DFT results

MACE-MPA-0+D3(BJ) (machine-learned potential) run on AlGaN₂ (space group P3m1), -1.2% strain applied along the [112̄0] axis finished: volume = 10.9 Å^3/atom
GGA-PBEsol run on Pb₂Sn₂SeS₃ (space group Cmmm), -0.5% strain applied along the [001] axis finished: volume = 25.3 Å^3/atom